Simulation summary

compound	case	method	remark	mean Ti–X distance (X = bonded atom) [Å]	minimum Ti bond distance d$_{min}$ [Å]	Ti effective coordination number	maximum Ti displacement from the ideal position [Å]	maximum O displacement from the ideal position [Å]
Ruddlesden-Popper Sr4Ti3O10 with 2 La for Sr and 2 Sc for Ti in 2 formula units	lowest arrangement found, stress-free, space group P1	r2SCAN+rVV10	not checked against measurements; the Ruddlesden-Popper cell can't hold tilts that may lower it	1.955	1.913	5.9	0.10	0.45